DFT results

Zr6PtBi2 (P-62m, No. 189); r2SCAN meta-GGA; colour CIELAB (L*) 78; colour CIELAB (a*) 0.00; colour CIELAB (b*) 5; colour CIELAB (C*) 5
Ca2Au3P (Pmm2, No. 25); r2SCAN meta-GGA; colour CIELAB (L*) 67; colour CIELAB (a*) 2; colour CIELAB (b*) -5; colour CIELAB (C*) 6
Cu6Au2Al (C2/m, No. 12); r2SCAN meta-GGA; plasma frequency 7.14 eV; rms Fermi velocity 9.96 ×10⁵ m/s; resistivity times mean free path 10.0 ×10⁻¹⁶ Ω m²; lowest plasma frequency 6.58 eV; highest plasma frequency 7.52 eV; resistivity times mean free path along best axis 8.82 ×10⁻¹⁶ Ω m²
C13H10NO2P (C2); r2SCAN+rVV10; elastic constant (C46) 2.6 GPa
Al2Cr4Se9 (P-3c1, No. 165); r2SCAN meta-GGA; nearest neighbours (Al–Se) 2.52 Å; nearest neighbours (Cr–Se) 2.53 Å
ZrIr5 (Cmmm, No. 65); r2SCAN meta-GGA; colour CIELAB (L*) 84; colour CIELAB (a*) 1; colour CIELAB (b*) 3; colour CIELAB (C*) 3
MgZr6Bi (Amm2, No. 38); r2SCAN meta-GGA; plasma frequency 2.20 eV; rms Fermi velocity 2.18 ×10⁵ m/s; resistivity times mean free path 25.1 ×10⁻¹⁶ Ω m²; lowest plasma frequency 1.71 eV; highest plasma frequency 2.77 eV; resistivity times mean free path along best axis 16.8 ×10⁻¹⁶ Ω m²
Cs4AtBr3 (Cmmm); r2SCAN+rVV10; calculated band gap 4.0 eV
Zr2AgC (Cmcm, No. 63); r2SCAN meta-GGA; nearest neighbours (Zr–C) 2.27 Å; nearest neighbours (Ag–Ag) 2.78 Å
Sr4AgGa3 (Pmm2, No. 25); r2SCAN meta-GGA; reflectance (450 nm) 48 %; reflectance (550 nm) 46 %; reflectance (633 nm) 49 %; reflectance (650 nm) 50 %
CaMnCmTiO6 (Pc, No. 7); r2SCAN+U; energy above hull 26 meV/atom; density 7.00 g/cm³; net moment 3 μB per formula unit; formation energy with spin-orbit coupling -3.138 eV/atom
C38H16Cl8O4S4 (P-1, No. 2); r2SCAN+rVV10; volume 13 Å³ per atom
TaNb6Sb (Amm2, No. 38); r2SCAN meta-GGA; states at Fermi level with spin-orbit coupling 0.74 per eV per atom
Y6Se3S2 (R-3m, No. 166); r2SCAN+rVV10; energy of formation -2.0 eV per atom
K2SmP2S7 (C2, No. 5); r2SCAN+rVV10 shifted to the HSE06 gap; refractive index at 589 nm (at 25° from c) 2.12; refractive index at 589 nm (along b) 2.23; refractive index at 589 nm (at 13° from a) 2.26
Hg2AsF6 (C2/m, No. 12); r2SCAN+rVV10; electrons per atom (filled shells, F 2p) 5.5; band centre from the Fermi level (filled shells, F 2p) -5.35 eV